Simulation summary

With PBEsol, we obtain for Ge substituting for As in Hg2AsI (R3m) (1 in 7) a substitution energy of 0.26 eV.

With SevenNet-0 (machine-learned potential), we obtain for substitutional N on the O site (next to 1 Nb and 1 Ti) in Pb$_2$TiNbO$_6$ (P4/mmm) (1 in 18) a substitution energy of 2.33 eV.

Calculations on substitutional O on the N site (next to 1 Al and 3 In) in InAl$_2$N$_3$ (P6$_3$mc) (1 in 18) with PBEsol yield a substitution energy of -2.09 eV.

With MACE-MPA-0 (machine-learned potential), we obtain for Ag substituting for Pd (8-fold site) in CaPd5 (P6/mmm) (1 in 30) a substitution energy of 0.05 eV.

With PBE+D3(BJ), we obtain for P substituting for C in Si2CGe (P3m1) (1 in 9) (remark: doubtful: it includes the strain energy of another functional's geometry) a substitution energy of -1.11 eV.

With rSCAN, we obtain for C substituting for N in Ge3N4 (I-43d) (1 in 16) (remark: doubtful: it includes the strain energy of another functional's geometry) a substitution energy of 2.25 eV.

With MACE-MPA-0 (machine-learned potential), we obtain for substitutional In on the Ga site (4-fold site) in inverse spinel MgGa$_2$O$_4$ (Imma) (1 in 16) a substitution energy of 1.05 eV.

With r2SCAN, we obtain for substitutional S on the N site (next to 1 Nb and 5 Zr) in Zr$_3$NbN$_4$ (Cmmm) (1 in 16) a substitution energy of 2.30 eV.

Calculations on Te substituting for Se (site 1 of 3) in Hf2SSe3 (Pm) (1 in 12) with revTPSS (remark: doubtful: it includes the strain energy of another functional's geometry) yield a substitution energy of 0.85 eV.

With PBE+D3, we obtain for substitutional O on the N site in In$_2$NAs (P3m1) (1 in 9) (remark: doubtful: it includes the strain energy of another functional's geometry) a substitution energy of -2.40 eV.

Calculations on O substituting for N in Ti3CN2 (P-3m1) (1 in 8) with r2SCAN (remark: doubtful: it includes the strain energy of another functional's geometry) yield a substitution energy of -1.69 eV.

With SevenNet-0 (machine-learned potential), we obtain for substitutional Pb on the Zr site in ZrSnTe (P4/nmm) (1 in 8) a substitution energy of 2.17 eV.

With r2SCAN, we obtain for P substituting for C (next to 6 W) in TiW3C2N2 (P3m1) (1 in 8) (remark: doubtful: it includes the strain energy of another functional's geometry) a substitution energy of 2.19 eV.

With PBEsol, we obtain for Cl substituting for S in Pt2SSe2Te (Cm) (1 in 6) a substitution energy of 0.44 eV.

With MACE-MPA-0 (machine-learned potential), we obtain for substitutional In on the Cd site (next to 3 S and 1 Te) in ordered CdS$_{0.5}$Te$_{0.5}$ (P3m1) (under +3% of biaxial strain in the (0001) plane (on the ordered crystal's own axes), 1 in 18) a substitution energy of 0.47 eV.

Calculations on substitutional Si on the As site (next to 2 Cd and 2 Sb) in Cd$_2$SbTaAs$_4$ (Pmm2) (1 in 16) with PET-MAD-S 1.6 (machine-learned potential) yield a substitution energy of 0.61 eV.

With r2SCAN+D3(BJ)-ATM, we obtain for substitutional Ta on the Hf site in HfPtS$_2$Se$_2$ (Imm2) (1 in 4) (remark: doubtful: it includes the strain energy of another functional's geometry) a substitution energy of 1.80 eV.

Calculations on substitutional Ga on the Sb site in rock-salt SnSb (Fm-3m) (1 in 16) with PBEsol yield a substitution energy of 0.36 eV.

With PET-MAD-S 1.6 (machine-learned potential), we obtain for Zr substituting for In in InGaScSb3 (I4mm) (1 in 5) a substitution energy of -0.68 eV.

With r2SCAN+rVV10, we obtain for substitutional Te on the I site in MoPI (P6$_3$mc) (1 in 8) a substitution energy of -0.45 eV.

With LDA, we obtain for In substituting for Si (site 3 of 3) in Sn2Si3CGe4 (Imm2) (1 in 9) (remark: doubtful: it includes the strain energy of another functional's geometry) a substitution energy of 0.52 eV.

Calculations on substitutional P on the N site in wurtzite GaN (1 in 18) with PBEsol yield a substitution energy of 2.31 eV.

With r2SCAN+D3(BJ)-ATM, we obtain for substitutional H on the O site (next to 2 Ta) in TaNbO$_5$ (Pm) (1 in 20) (remark: doubtful: it includes the strain energy of another functional's geometry) a substitution energy of 4.15 eV.

With r2SCAN, we obtain for P substituting for N in BC2N (P2221) (under -0.8% of biaxial strain in the (010) plane, 1 in 8) a substitution energy of 4.23 eV.

With rev-vdW-DF2, we obtain for substitutional Bi on the Pb site (next to 2 Se and 4 Te) in Pb$_2$Sn$_4$Se$_3$Te$_3$ (P2/m) (1 in 4) a substitution energy of 0.92 eV.

Calculations on substitutional Sb on the Si site in Mg$_2$GeSiN$_4$ (P2$_1$) (1 in 4) with r2SCAN (remark: doubtful: it includes the strain energy of another functional's geometry) yield a substitution energy of 6.38 eV.

With MACE-MPA-0+D3(BJ) (machine-learned potential), we obtain for substitutional Al on the Si site (6-fold site) in gamma-Si$_3$N$_4$ (1 in 12) a substitution energy of -0.32 eV.

With PET-MAD-S 1.6 (machine-learned potential), we obtain for substitutional Si on the B site in WB$_4$ (Immm) (under +1.5% of biaxial strain in the (001) plane, 1 in 32) a substitution energy of 1.28 eV.

With PBE, we obtain for substitutional Li on the Au site (6-fold site) in Cs$_4$Au$_7$Sn$_2$ (R-3m) (1 in 14) (remark: doubtful: it includes the strain energy of another functional's geometry) a substitution energy of -0.28 eV.

With r2SCAN+SOC, we obtain for substitutional Au on the Pt site (12-fold site) in Pt$_5$HgP (P4/mmm) (1 in 20) (remark: doubtful: it includes the strain energy of another functional's geometry) a substitution energy of 0.05 eV.

Calculations on substitutional O on the N site (next to 1 Si) in ZnSiN$_2$ (R3m) (1 in 14) with PBE yield a substitution energy of -1.99 eV.

Calculations on substitutional As on the Se site (next to 3 Nb) in NbMoSe$_4$ (P-6m2) (1 in 16) with PBE+D3(BJ) yield a substitution energy of 1.62 eV.